Simulation summary

r2SCAN+U gives bismuth nickel manganese oxide [C2/c, monoclinic] a theoretical density of 8.87 g/cm^3 and a formation energy ΔEcp relative to the most competing phases of 15 meV/atom.
PBE predicts that NbCo3B2 [P6422] (no spin) has a theoretical density of 8.23 g/cm^3, a cohesion energy of 6.23 eV per atom and a density of states at the Fermi level of 0.47 per eV per atom.
r²SCAN predicts that C15 GdNi2 has a theoretical density of 10.00 g/cm^3, a formation energy ΔEcp relative to the most competing phases of -13 meV/atom, a cohesion energy of 4.78 eV per atom and a density of states at the Fermi level of 0.38 per eV per atom.
rev-vdW-DF2 predicts that HAsOBr2 [P-1, triclinic] has a theoretical density of 3.56 g/cm^3.
r2SCAN+U gives CoMnO2 [Pna2_1, orthorhombic] a theoretical density of 4.80 g/cm^3 and a formation energy ΔEcp relative to the most competing phases of 17 meV/atom.
r2SCAN+U gives iron tetrafluoride [Cmce, orthorhombic] a theoretical density of 3.49 g/cm^3 and a formation energy ΔEcp relative to the most competing phases of 29 meV/atom.
r2SCAN+rVV10 gives KCaBi [Pnma, orthorhombic] a theoretical density of 4.29 g/cm^3, a formation energy ΔEcp relative to the most competing phases of -70 meV/atom and a cohesion energy of 2.77 eV per atom.
r²SCAN gives BaSi3O7 [C2] a theoretical density of 3.62 g/cm^3, a formation energy ΔEcp relative to the most competing phases of 81 meV/atom and a cohesion energy of 6.32 eV per atom.
r²SCAN gives Rb2BiAuO4 [P-1, triclinic] a theoretical density of 6.07 g/cm^3, a formation energy ΔEcp relative to the most competing phases of 13 meV/atom and a cohesion energy of 3.48 eV per atom.
r²SCAN gives ScFe6Ga6 [P6/mmm, hexagonal] a theoretical density of 7.34 g/cm^3, a cohesion energy of 4.03 eV per atom and a density of states at the Fermi level of 0.38 per eV per atom.
PBE predicts that BaPt [Pm-3m, cubic] has a theoretical density of 9.68 g/cm^3, a formation energy ΔEcp relative to the most competing phases of 117 meV/atom, a cohesion energy of 4.39 eV per atom and a density of states at the Fermi level of 0.02 per eV per atom.
r2SCAN+U gives CdMnOF2 [Cc, monoclinic] a theoretical density of 5.36 g/cm^3 and a formation energy ΔEcp relative to the most competing phases of 53 meV/atom.
r2SCAN+rVV10 predicts that Rb2Ni3S4 [Fmmm, orthorhombic] has a theoretical density of 4.06 g/cm^3, a formation energy ΔEcp relative to the most competing phases of -79 meV/atom and a cohesion energy of 4.07 eV per atom.
r²SCAN gives Ti3MoAs2 [P2_1/m, monoclinic] a theoretical density of 6.83 g/cm^3, a formation energy ΔEcp relative to the most competing phases of 55 meV/atom, a cohesion energy of 5.03 eV per atom and a density of states at the Fermi level of 0.44 per eV per atom.
r²SCAN predicts that Ti5VCo2 [P4/mmm, tetragonal] has a theoretical density of 5.78 g/cm^3, a formation energy ΔEcp relative to the most competing phases of 94 meV/atom, a cohesion energy of 4.80 eV per atom and a density of states at the Fermi level of 0.70 per eV per atom.
r²SCAN predicts that lanthanum chromite [Pnma, orthorhombic] has a theoretical density of 6.76 g/cm^3, a formation energy ΔEcp relative to the most competing phases of -128 meV/atom and a cohesion energy of 6.37 eV per atom. In experiments on LaCrO3 (Pnma), the density is 6.7 g/cm³.